Calculated properties

thermal ALD of Al3Ti on Al-terminated Al3Ti(110) from TiI4, then Al(CH3)2Cl, then H2, doses: 10 Pa for 2 s then 100 Pa for 10 s then 100 Pa for 10 s, with 5 s purges / a mean-field microkinetic model on RPBE//rev-vdW-DF2 (worse than guessing on published processes) (remark: this model missed its lab check; saturation is unsure, as dense layers rebuild the surface; no growth of Al3Ti; that may be false, as this functional puts deposition too far uphill) / net growth per cycle (GPC) of Al at 100 °C: -0.018 atoms/nm²
(0001) surface of ruthenium with every fcc hollow occupied by one hydrogen atom, C atom (in C8H23N2Si; bonded to 2 H, N and C; C-N 1.50 Å, C-C 1.51 Å; one of 2 alike) of reacted SiH2(NEt2)2 (turned into C8H23N2Si (with H from the slab, on Ru)), adsorption density 0.63 nm⁻² / PBEsol ΔSCF on r²SCAN+rVV10 geometries (remark: not checked against measurements; other products may be lower) / core-level C 1s binding-energy shift (relative to C bonded to 2 H, N and C in gaseous SiH2(NEt2)2, after adding the adsorbate-free surface's work function): 0.39 eV
vacancy-compensated Sc-doped Pca2₁ HfO2, Sc on 6.25% of cation sites and vacancies on 1.56% of O sites, Hf30Sc2O63 SQS (one configuration), (001) film strained biaxially by +1%, collective polarization reversal, o-t-o path / r²SCAN+rVV10 (remark: this method missed its lab check; the tetragonal structure is distorted; real films switch at far lower fields) / theoretical intrinsic coercivity from the steepest slope of the polarization-reversal path, forward: 15.8 MV/cm / intrinsic coercive field for backward switching, from the steepest slope of the energy path: 14.8 MV/cm
wurtzite AlN (P63mc), Ga on Al's site next to O on N's site, charge 0, spin 1/2, about Cs symmetry, nucleus: N with 3 Al at 1.86 to 1.88 Å and 1 Ga at 1.97 Å, 1.97 Å from the atom with the most spin / DD-PBE0 on HSE06 geometries (remark: this charge is never the stable one) / isotropic part of the nitrogen-14 hyperfine tensor: 40.3 MHz / axial part b of the ¹⁴N hyperfine interaction (A∥ = a_iso + 2b): 4.37 MHz / ¹⁴N nuclear quadrupole coupling constant: 0.93 MHz / spin density integrated over the atom's Voronoi cell: 0.098 electrons
P-4m2 phase of InAlP2 with cadmium substituted for 3.12% of its indium atoms (3.4×10²⁰ dopants per cm³), neutral dopants arranged periodically in an ordered alloy, fixed undoped r2SCAN cell, without spin-orbit interaction / r²SCAN (remark: not checked against measurements) / Ω_cell × rms hole–dopant matrix element M_kk′ for k and k′ 0.48 Å⁻¹ apart at 0.17 eV from the band edge: 200 eV Å³
complexation reaction [WO4]²⁻ + C6H6O = [WO3(C6H5O)(OH)]²⁻ in water, ligand, in any protonation state: phenolate / LC-ωPBE-D3(BJ)/SMD//B3LYP-D4 with no outer waters (remark: not checked against measurements, and ωB97M-V/SMD's mean absolute error on binding constants is 9.3 log units) / logarithmic equilibrium constant log K at 25 °C: -6.1
gaseous MnCp(CO)(NCMe)⁻, quartet, rearranged, anion of: (acetonitrile)(carbonyl)(cyclopentadienyl)manganese / r²SCAN-D4//ωB97X-D3(BJ) (remark: a ground state's spin is unsure) / E_el(doublet) − E_el(quartet): -0.15 eV
bare rutile SnO2(110) slab, etch step *OH + *OH → *O + H2O(g) (H2O forming from OH and a neighbouring OH; once the site has reacted with 2 HF), simulation cell of 1.29 nm² / HSE06-D3(BJ)//r²SCAN+rVV10 (remark: sensitive to the slab's thickness) / calculated energy gap E_g of the thin slab with its surface states at the transition state: 2.36 eV / calculated electronic gap of the thin product slab (surface states included, no gas-phase products present): 2.28 eV / vacuum-aligned highest occupied level of the product slab, free of gaseous products: -9.13 eV / E_LUMO − E_vac of the slab (after the step, any gaseous product desorbed): -6.86 eV
O diffusion along the Σ9 (114)[1-10] symmetric tilt grain boundary in bcc W / RPBE (remark: the same calculation in r2SCAN missed its lab check) / total activation energy for diffusion along [1-10]: 0.87 eV / total activation energy for diffusion along [22-1]: 2.88 eV / activation energy difference relative to bulk diffusion, along the easiest direction: 0.67 eV / ΔQ + E_seg for the direction of lowest activation energy, with ΔQ = Q_gb − Q_bulk: -2.17 eV
clean (1-102) facet of α-phase Al2O3, ordered monolayer of the amine C6H7N (R-NH2 → RNH2*, R = phenyl), surface density 2.74 molecules per nm², 2 in each cell / rev-vdW-DF2 / average number of bonds between adsorbate and surface, N_b: 1 per molecule / average adsorbate–substrate bond length d(N–Al): 2.03 Å
amorphous Ga-Zn oxide (Ga:Zn = 1:1), Zn atom (neighbours O at 1.93, 1.97, 2.23 and 2.35 Å; H at 1.66 Å; nearest metal Ga at 2.76 Å; 1.66 Å from the defect) at interstitial H (charge -1; as H on metal; nearest metals Zn at 1.7 Å, Ga at 1.8 Å, Zn at 2.6 Å, Ga at 2.7 Å and Zn at 2.7 Å) / HSE06 ΔSCF on r²SCAN geometries (remark: not checked against measurements; a learned potential made the glass; usually not the lowest form at this charge; without the cell's charged background, about 0.2 eV higher per unit of positive charge) / ΔBE(Zn 2p) relative to the Zn mean in the defect-free film: -0.16 eV
H-terminated Si(100)-(2×1) (one H per dimer atom), band of the C-C stretch of CH3 bonded to C (mixed with the N-C stretch of CH2 bonded to C and N; the 3rd highest in wavenumber of 3 such; 2 modes per cell) at the reacting site after the step Si-H* + Hf(NEtMe)4 → Si-Hf(NEtMe)3* + HNEtMe, in-plane cell area of 1.2 nm² / rev-vdW-DF2 (remark: not checked against measurements; the product may have lower forms) / infrared band strength per cell for out-of-plane polarisation: 5.0 km/mol
non-crystalline Ga-Zn oxide of metal composition Ga:Zn = 1:5, O atom (bonded to 4 Zn; 3.72 Å from the defect) (the higher in coupling of 2 such) at an O vacancy (charge +2; the missing O was bonded to 2 Ga and 1 Zn; nearest metals Ga at 2.1 Å, Zn at 2.6 Å, Zn at 3.0 Å, Ga at 3.3 Å and Zn at 3.4 Å) / LAK on r²SCAN geometries (remark: such values missed their lab check; a learned potential made the glass; the sign means little, as η is near 1) / electric quadrupole coupling constant C_Q of the O-17 nucleus: -2.44 MHz
Al(N(CH3)2)2(Me-amd) adsorbed on Al-terminated θ-CuAl2(001), Me-amd: N,N'-dimethylacetamidinate / detailed balance with unit sticking on r²SCAN+rVV10//rev-vdW-DF2 (remark: the same calculation in rev-vdW-DF2 missed its lab check on binding energies) / log₁₀ of the desorption rate coefficient in s⁻¹ at 300 °C: -1.0 / log₁₀ of the desorption rate coefficient in s⁻¹ at 400 °C: 2.6
amorphous indium gallium zinc oxide with an atomic ratio of In:Ga:Zn = 1:2:1, O atom (bonded to 2 Ga and 1 Zn at 1.82 to 1.96 Å), quenched structure 8, no defects / HSE06 on r²SCAN geometries (remark: such values missed their lab check; a learned potential made the glass) / electric quadrupole coupling constant C_Q of the O-17 nucleus: 5.90 MHz
bare (-111) surface of monoclinic HfO2, surface Hf atom (bonded to 5 O, and to N of the adsorbate; 1.1 Å below the adsorbate-free surface's top heavy atom) beside the adsorbed product of the step Hf(NMe2)3* → Hf(NMe2)2* + NMe2* (earlier: Hf(NMe2)4 dissociates at its bond to NMe2), adsorption density 0.76 nm⁻² / r²SCAN on r²SCAN+rVV10 geometries (remark: the product may have lower forms) / Bader effective charge of hafnium in the ground state: 2.59 e / atoms-in-molecules (AIM) charge on Hf with the core vacancy present and its charge counted: 2.69 e